Simulation summary

Task: estimate the GGA-PBE result for MoReSe4 (space group P-6m2, No. 187).
Answer: density of states within about 0.2 eV of the Fermi level 0.612 states/eV per atom

Task: estimate the GGA-PBE result for MoTa6 (space group C2/m, No. 12) (+2% uniaxial strain along [010]).
Answer: density of states within about 0.2 eV of the Fermi level 1.094 states/eV per atom

Task: estimate the GGA-PBEsol result for AgLu (space group Pm-3m, No. 221).
Answer: density of states within about 0.2 eV of the Fermi level 0.550 states/eV per atom and mean Fermi velocity 6.267 10⁵ m/s

Task: estimate the TPSS result for dhcp Al (space group P6_3/mmc, No. 194).
Answer: density of states within about 0.2 eV of the Fermi level 0.399 states/eV per atom

Q: What does SCAN give for Mn3Co3Ni4 (space group P4mm)?
A: The density of states within about 0.2 eV of the Fermi level is 0.656 states/eV per atom, the spin polarisation near the Fermi level is -48.91 % and the largest spin moment on one atom is 3.567 μB.

Task: estimate the revPBE result for a sheet of TiSSe.
Answer: density of states within about 0.2 eV of the Fermi level 0.153 states/eV per atom

Task: estimate the LAK result for Ru2Ni (space group P-3m1).
Answer: density of states within about 0.2 eV of the Fermi level 1.366 states/eV per atom and mean Fermi velocity 3.741 10⁵ m/s

Q: What does GGA-PBE give for Ir2NiSi4Ta (space group Pm, No. 6)?
A: The density of states within about 0.2 eV of the Fermi level is 0.426 states/eV per atom.